DFT results

Calculations on La₃P₂Te (space group Immm, orthorhombic) with r²SCAN+rVV10 yield a Bader volume averaged over La sites of 23.1 Å³, a Bader volume averaged over P sites of 34.0 Å³ and a Bader volume averaged over Te sites of 40.1 Å³.
Calculations on V₂CSb (space group P6₃/mmc, hexagonal) with r²SCAN yield a V 3d projected DOS at the Fermi level (states/eV per V atom) of 0.69, a C 2p projected DOS at the Fermi level (states/eV per C atom) of 0.051, a Sb 5s projected DOS at the Fermi level (states/eV per Sb atom) of 0.018 and a Sb 5p projected DOS at the Fermi level (states/eV per Sb atom) of 0.22.
With r²SCAN+U, we obtain for K3VSi2O7 (space group Cmcm) a number of electrons in occupied 2p states per O atom of 5.2 and a band center ε_2p − E_VBM of occupied O states of -3.81 eV.
With r²SCAN, we obtain for Ti₆TaPt₅ (space group P2/m, monoclinic) a minimum titanium–platinum bond distance d_min of 2.63 Å, a shortest Ti–Ti bond length of 2.69 Å and a minimum titanium–tantalum bond distance d_min of 2.76 Å.
With r²SCAN, we obtain for TiTa₃Mn₄ (space group P4/mmm, tetragonal) a magnetic polarization J of 0.048 T and a spin polarisation at the Fermi level of -55 %.
With r²SCAN, we obtain for CuNi₃Se₆ (space group R3, rhombohedral) an ε_2^inter(3 eV) of 8.5 and an ε_2^inter(5 eV) of 3.7.
Calculations on KAgS (space group Pnma, orthorhombic) with r²SCAN+rVV10 yield a compression modulus of 17 GPa.
With r²SCAN, we obtain for NbWPd (space group P4/nmm, tetragonal) (remark: metallic, and in good metals electrons carry most of the heat) a bulk/shear modulus ratio of 2.74, a longitudinal sound velocity of 5.16 km s⁻¹, a shear sound velocity of 2.56 km s⁻¹, a Debye velocity of 2.87 km s⁻¹, a Debye temperature θ_D of 338 K and a κ_min of 0.89 W/(m·K).